crystal & system & theory & remark & result \\
\hline
the aqueous cleavage of the Si-C bond of Si(OSiH3)3-CH3 (a cluster model of a low-k organosilicate) by water (helped by NH3) & 3 further explicit waters, etchant at 1 mol/L, associative path & ωB97M-V/C-PCM//B3LYP-D4 & this method missed its lab check & G(reactant complex) − G(separated reactants) at 25 °C 45.4 kJ/mol; first transition-state free energy with respect to infinitely separated reactants (silicon–oxygen bond formation and hydrogen transfer, 25 °C) 76.1 kJ/mol; ΔG of the adduct intermediate with respect to the separate reactants at 25 °C 61.6 kJ/mol; G(TS2) − ΣG(isolated reactants) for Si–C bond breaking with H transfer at 25 °C 175.6 kJ/mol; Gibbs free energy of the product complex relative to the separated reactants at 25 °C -65.0 kJ/mol \\
Ge (Fd-3m) with B on 1.85% of the Ge sites (8.1×10²⁰ cm⁻³) & periodic array of neutral dopants, at the undoped r2SCAN lattice, no spin-orbit coupling, conduction band edge taken at L & LAK on r²SCAN geometries & the same calculation in HSE06 missed its lab check & computed doping-induced band gap change between the host-like band edges -0.039 eV \\
S-covered Mo(110) at a coverage of 3.6 S atoms/nm², starting from the clean surface & reaction H2S(g) → S(surface) + H2(g), surface area of 0.84 nm² per cell & rev-vdW-DF2//r²SCAN+rVV10 & r2SCAN+rVV10 missed its lab check & cumulative average reaction energy up to this coverage, starting from zero -3.12 eV \\
the third intermediate in the aqueous cleavage of the Si-N bond of Si(NH2)2F-NHSiH3 (a cluster model of silicon nitride) by two HF & 3 further explicit waters, etchant at 1 mol/L, its parts already together, associative path; at this point: adduct & B3LYP-D4/C-PCM & - & interatomic distance r(Si-N) for the bond to the departing group 1.806 Å \\
HiPr-amd adsorbed on Co(0001) & HiPr-amd: N,N'-diisopropylacetamidine & rev-vdW-DF2 & - & ΔZPE_ads 0 eV; Bader charge on the adsorbate (net) -0.43 e; ΔΦ (after minus before adsorption) at one adsorbate per 1.33 nm² -1.24 eV; highest harmonic vibrational frequency of the adsorbate 3291 1/cm \\
hydroxylated wurtzite ZnO(0001) surface with 5.6 OH per nm² in bridge sites & surface Zn atom (bonded to 3 O, and to Cl of the adsorbate; 1.3 Å below the adsorbate-free surface's top heavy atom; one of 2 alike) beside the adsorbed product of the step O-H* + HfCl4 → O-HfCl3* + HCl, at a coverage of 0.92/nm² & HSE06 ΔSCF on r²SCAN+rVV10 geometries & its lab check passed, but had no case like this; the slab has an unscreened polarization field; the slab's own field lowers the top's lines by roughly 0.2 eV against the substrate's; the product may have lower forms & XPS chemical shift of Zn 2p3/2 from the substrate component 0.35 eV \\
a-InGaZnO$_4$ obtained at a quenching rate of 270 K ps⁻¹ & 24 In atoms, defect-free quenched configuration #1 & HSE06 on r²SCAN geometries & such values missed their lab check, which had only other elements; a learned potential made the glass & mean absolute ¹¹⁵In quadrupolar coupling constant C_Q over all sites 208 MHz; mean indium-115 quadrupolar coupling magnitude C_Q for the 11 atoms with 5 oxygen nearest neighbours 216 MHz; mean indium-115 quadrupolar coupling magnitude C_Q for the 12 atoms with 6 oxygen nearest neighbours 200 MHz \\
amorphous SiO$_2$ with 4.1×10¹⁴ OH/cm² & tetrakis(ethylmethylamido)hafnium adsorbed on a full inhibitor layer of butylphosphonic acid (bound by BuPO3H2 + OH* → PC4H10O3* + H2O; 3.4 per nm²), A = 1.45 nm² per cell & transition-state theory on HSE06-D3(BJ)//r²SCAN+rVV10 & not checked against measurements; one patch of a glass that a learned potential made; the slab has a lower form; with estimated vibrations & Arrhenius activation energy E$_a$,des for desorption of the intact molecule, T = 250 °C 0.90 eV; lg(k$_{des}$/s⁻¹), molecular desorption, T = 150 °C 9.7; lg(k$_{des}$/s⁻¹), molecular desorption, T = 250 °C 11.8 \\
β-ZrF$_4$(-111) slab & reaction ZrCl3* + F* → Zr vacancy + ZrFCl3(g) at a top Zr atom (originally bonded to 6 F), surface area of 1.80 nm² per cell & r²SCAN+rVV10 & not checked against measurements; a state may be metastable & etch product desorption energy 2.08 eV \\
c-C(O)CH$_2$CH$_2$CHCHCH$_2$CH$_2$CH/Cu(111) & - & RPBE//rev-vdW-DF2 & the same calculation in rev-vdW-DF2 missed its lab check & E$_{form}$ (ref. H$_2$O(g), CH$_4$(g), H$_2$(g)) 11.01 eV \\
solid In(Me)3 & molecular crystal, space group R3 & rev-vdW-DF2 & - & mean r(In–C) 2.199 Å; closest approach of carbon and hydrogen atoms in different molecules 2.78 Å; minimum intermolecular H–H distance 2.48 Å; minimum intermolecular C–C distance 3.71 Å; closest approach of indium and carbon atoms in different molecules 2.96 Å \\
Si–O bond cleavage in Si(OSiH$_3$)(OH)$_2$-OSiH$_3$ (a cluster model of SiO$_2$) by H$_3$PO$_4$ together with H$_3$O⁺ in aqueous solution & associative route in 1 M pre-associated etchant with 3 extra explicit solvent waters & ωB97M-V/SMD//B3LYP-D4 & this method missed its lab check; in ωB97M-V/SMD it lies below a neighboring minimum, so is no barrier from that side & Gibbs energy ΔG of the Si–O bond-breaking transition state TS3 at 25 °C referenced to infinitely separated reactants 64.2 kJ/mol \\
amorphous HfO2 with 6.7 OH per nm² & tricarbonyl(2,3-dimethylbutadiene)ruthenium adsorbed, 1.19 nm² cell & HSE06-D3(BJ)//r²SCAN+rVV10 & not checked against measurements; one patch of a glass that a learned potential made & non-dissociative adsorption energy (negative if bound) -1.31 eV \\
gas-phase dissociative electron attachment e⁻ + SiCl(OEt) → SiCl + OEt⁻ & - & PBE0-D3(BJ)//ωB97X-D3(BJ) & not checked against measurements & thermochemical threshold at 0 K 3.09 eV \\
MoO(H$_2$O)(NH)_ads → MoO(NH)_ads + H$_2$O_ads on Mo$_2$N(001) (β phase, Mo/N surface termination) & - & harmonic transition-state theory on optB88-vdW//rev-vdW-DF2 & the same calculation in rev-vdW-DF2 missed its lab check on barriers & log₁₀ of the forward rate constant k$_f$ (s⁻¹) at 200 °C 7.9; log₁₀ of the forward rate constant k$_f$ (s⁻¹) at 300 °C 8.9; log₁₀ of the forward rate constant k$_f$ (s⁻¹) at 400 °C 9.6; log10 of the reverse rate coefficient in s⁻¹ per surface site at 300 °C, for unit coverages of the reacting species 8.0 \\
CH$_3$NH$_2$* dissociation to CH$_2$NH$_2$* + H* over the Ru/Si-terminated CsCl-type RuSi(110) slab & - & harmonic transition-state theory on r²SCAN+rVV10//rev-vdW-DF2 & the same calculation in rev-vdW-DF2 missed its lab check on barriers & log₁₀ of the forward rate constant k$_f$ (s⁻¹) at 200 °C 0.2; log₁₀ of the forward rate constant k$_f$ (s⁻¹) at 300 °C 2.3; log₁₀ of the forward rate constant k$_f$ (s⁻¹) at 400 °C 3.8; log10 of the reverse rate coefficient in s⁻¹ per surface site at 300 °C, for unit coverages of the reacting species 6.8; base-10 logarithm of the reactive sticking coefficient at 300 °C -3.9 \\
amorphous indium gallium zinc oxide with an atomic ratio of In:Ga:Zn = 2:3:1 & Ga atom (bonded to 5 O; 3.53 Å from the defect) at an O vacancy holding one H (charge -1; as H on metal; the missing O was bonded to 1 In and 2 Ga; nearest metals Ga at 1.6 Å, Ga at 2.2 Å, In at 2.5 Å, Ga at 2.7 Å and Ga at 3.5 Å) & HSE06 on r²SCAN geometries & such values missed their lab check; a learned potential made the glass; it may ionize in a larger cell; metals trap two of the electrons, and in HSE06 such forms are almost never as stable as charge +1; the sign means little, as η is near 1 & ⁷¹Ga quadrupole coupling constant (C_Q) 8.9 MHz \\
amorphous In2O3 & O atom (bonded to 4 In; 2.56 Å from the defect) at an O vacancy (charge +2; the missing O was bonded to 4 In; nearest metals In at 2.3 Å, In at 2.5 Å, In at 2.5 Å, In at 2.6 Å and In at 3.1 Å) & r²SCAN & such values missed their lab check; a learned potential made the glass & ¹⁷O QCC (C_Q) 1.87 MHz; EFG tensor asymmetry 0.80 \\
N-doped amorphous In-Ga-O (one N_O, In:Ga = 2:1) & mean over 3 sites with 4 In around the replaced O & HSE & a learned potential made the glass; not checked against measurements, and a related check on crystals missed & (+/−) level relative to the valence band maximum 1.83 eV \\
single Ru adatom on clean InAs(110) & - & rev-vdW-DF2 & the same calculation in r2SCAN+rVV10 missed its lab check on barriers; the adatom is metastable, as it's lower once it enters or rearranges the surface; it may sink or react before it hops; functionals disagree on its spin & surface migration energy by the hopping mechanism, easiest direction 0.982 eV \\
the reaction Ti(N(CH3)2)3(NH3)(Cp)* → Ti(N(CH3)2)2(NH3)(Cp)* + N(CH3)2* on N/Ti-terminated TiN(100) & - & harmonic transition-state theory on optB88-vdW//rev-vdW-DF2 & the same calculation in rev-vdW-DF2 missed its lab check on barriers; only an estimate, as no saddle converged & log₁₀ of the forward rate constant k$_f$ (s⁻¹) at 200 °C -0.2; log₁₀ of the forward rate constant k$_f$ (s⁻¹) at 300 °C 2.3; log₁₀ of the forward rate constant k$_f$ (s⁻¹) at 400 °C 4.0; log10 of the reverse rate coefficient in s⁻¹ per surface site at 300 °C, for unit coverages of the reacting species -4.1 \\
amorphous indium gallium zinc oxide with an atomic ratio of In:Ga:Zn = 1:3:6 & In atom (bonded to 6 O at 2.17 to 2.24 Å), defect-free quenched configuration #1 & HSE06 on r²SCAN geometries & such values missed their lab check, which had only other elements; a learned potential made the glass & ¹¹⁵In nuclear quadrupole coupling constant (C_Q) 86 MHz \\
amorphous Si$_2$N$_2$O (1.7 NH$_2$/nm², 3.4 OH/nm², 3.4 NH/nm²) & tetrakis(ethylmethylamido)hafnium adsorbed, at a gas pressure of 10 Pa, in a 1.18 nm² simulation cell & transition-state theory on HSE06-D3(BJ)//r²SCAN+rVV10 & not checked against measurements; crowded by its periodic images; one patch of a glass that a learned potential made; the slab has a lower form & log10 of the fractional coverage of physisorbed or chemisorbed intact molecules in equilibrium with the gas at 250 °C, not counting reactions -5.9 \\
gaseous pentamethoxotantalum (Ta(OMe)5) & O atom (bonded to C and Ta; one of 5 alike), free molecule & HSE06 ΔSCF on r²SCAN+rVV10 geometries & its lab check passed, but lacked some of these elements & oxygen 1s ionisation energy referred to the vacuum level and calibrated against one measured line 537.00 eV; O 1s CLS relative to O coordinated to 2 H in an isolated H$_2$O molecule -2.90 eV \\